According to LC-ωPBE, PbTiO3 (P21/m) has a theoretical band gap E_g of 9.06 eV.
At the HSE06 hybrid DFT level, Ti3TaAl2N2 (P3m1) shows a theoretical band gap E_g of 0.00 eV.
At the HSE06 hybrid DFT level, AsGa6N4P (P3m1) shows a theoretical band gap E_g of 0.00 eV.
According to HSE03, ordered AgZn0.5Cd0.5 (I-4m2) has a theoretical band gap E_g of 0.00 eV.
According to DFT-LDA, GeSi4Sn (P3m1) (P = 1 GPa) (remark: doubtful: the gap is so narrow that the bands may be crossed or inverted) has a theoretical band gap E_g of 0.02 eV.
According to AM05, Au3Zn (P63/mmc) has a theoretical band gap E_g of 0.00 eV.
According to HSE06 hybrid DFT, MoNi (Pmma) (in the MoIr lattice) has a theoretical band gap E_g of 0.00 eV.
According to revTPSS, ordered In0.75Al0.25Sb0.75As0.25 (Pmm2) (remark: doubtful: the gap is so narrow that the bands may be crossed or inverted) has a theoretical band gap E_g of 0.05 eV.